Compound, Symmetry, Functional, Remark, Result
hexagonal Pt6Si4Zr, P-6m2, r²SCAN, without LO-TO splitting, highest optical phonon frequency at Γ 449 cm^-1
cubic AlCrMnW, F-43m, HSE06, doubtful, average volume per atom 15.0 A^3/atom
NbTi3, I4/mmm, OFR2, -, density of states N(E) averaged over approximately E_F ± 0.2 eV 1.581 states/eV per atom; mean Fermi velocity ⟨v_F⟩ 2.574 10⁵ m/s
rhombohedral Co2GaLa, R-3m, MACE-MPA-0 (machine-learned potential), doubtful: it relaxed to a cell whose proportions differ from the given one's by over 8%, bulk elastic modulus 85 GPa